DFT results

Calculations on B on N's site next to a vacancy of N in h-BN [P63/mmc] (at the measured lattice, charge 0, spin 1/2, about Cs symmetry, nucleus: N with 3 B at 1.44 to 1.45 Å, 3.59 Å from the atom with the most spin, mean of 2 alike) with HSE yield a smallest-magnitude principal value of the ¹⁴N hyperfine tensor of 1.74 MHz, an intermediate-magnitude principal value of the ¹⁴N hyperfine tensor of 1.76 MHz, a principal ¹⁴N hyperfine coupling constant of largest magnitude of 4.09 MHz and a core spin-polarisation contribution to the ¹⁴N Fermi contact term of -0.65 MHz.
Calculations on W on Al's site in wurtzite AlN [P63mc] (charge -1, spin 2, about Cs symmetry, nucleus: N with 3 Al at 1.84 to 1.85 Å and 1 W at 2.03 Å, 2.03 Å from the atom with the most spin) with HSE (remark: sensitive to the k-mesh) yield a smallest-magnitude principal value of the ¹⁴N hyperfine tensor of 0.30 MHz, an intermediate-magnitude principal value of the ¹⁴N hyperfine tensor of 2.12 MHz, a principal ¹⁴N hyperfine coupling constant of largest magnitude of -2.28 MHz and a core spin-polarisation contribution to the ¹⁴N Fermi contact term of -0.97 MHz.
Calculations on a pair made of substitutional cadmium on the gallium site and substitutional magnesium on the gallium site in GaN (gallium nitride) (charge 0, spin 1, about Cs symmetry, nucleus: N with 3 Ga at 1.95 to 1.96 Å and 1 Cd at 2.21 Å, 3.61 Å from the atom with the most spin) with HSE yield a smallest-magnitude principal value of the ¹⁴N hyperfine tensor of -2.73 MHz, an intermediate-magnitude principal value of the ¹⁴N hyperfine tensor of -3.65 MHz, a principal ¹⁴N hyperfine coupling constant of largest magnitude of 30.9 MHz and a core spin-polarisation contribution to the ¹⁴N Fermi contact term of -12.1 MHz.
With HSE, we obtain for a pair made of substitutional fluorine on the oxygen site and antisite oxygen on the nitrogen sublattice in sinoite (disilicon dinitride oxide) (charge +1, spin 1/2, about C1 symmetry, nucleus: N with 3 Si at 1.70 to 1.74 Å, 3.16 Å from the atom with the most spin) (remark: this charge is never the stable one) a smallest-magnitude principal value of the ¹⁴N hyperfine tensor of 1.59 MHz, an intermediate-magnitude principal value of the ¹⁴N hyperfine tensor of 1.64 MHz, a principal ¹⁴N hyperfine coupling constant of largest magnitude of 2.85 MHz and a core spin-polarisation contribution to the ¹⁴N Fermi contact term of -0.21 MHz.